Simulation summary

NbSbSe4 in C2/m by r2SCAN+rVV10 => electronic density of states N(E_F) with SO coupling 0.20 per eV per atom
C11H9ClN2 in P-1 by r2SCAN + spin-orbit coupling => spin splitting ΔE_VB 0.00 meV, k-linear spin-splitting coefficient of the valence band 0.00 eV Å, conduction-band spin splitting 0.00 meV, linear spin-splitting coefficient of the conduction band 0.00 eV Å
Cr4Ru in I4/m by DFT (r2SCAN) => Drude plasma frequency 2.35 eV, rms band velocity at the Fermi level 2.24 ×10⁵ m/s, λ × ρ_0 23.4 ×10⁻¹⁶ Ω m², lowest Drude plasma frequency 1.68 eV, maximum plasma frequency 3.31 eV, ρ_0λ along the best axis 11.8 ×10⁻¹⁶ Ω m²
YRu2 in P6_3/mmc by DFT (r2SCAN) => CIE L* 84, CIE a* 1, b* (CIELAB color) 3, CIELAB chroma C* 3